Simulation summary

formula; system; theory; remark; quadrupole coupling C_Q of ¹¹⁵In [MHz]; field-gradient asymmetry η
non-crystalline In–Ga–Zn oxide with [In]:[Ga]:[Zn] = 2:1:3; "In atom (with a share of the trapped electrons; neighbours O at 2.11, 2.19, 2.26 and 2.57 Å; nearest metal Zn at 2.57 Å; 1.8 Å from the defect) at an O vacancy holding one H (charge -1; as H on metal; the missing O was bonded to 1 In and 2 Zn; nearest metals Zn at 1.2 Å, In at 1.8 Å, Zn at 2.0 Å, Zn at 3.2 Å and Zn at 3.3 Å)"; LAK on r²SCAN geometries; "such values missed their lab check, which had only other elements; a learned potential made the glass; it may ionize in a larger cell; metals trap two of the electrons, and in HSE06 such forms are almost never as stable as charge +1"; 430; 0.81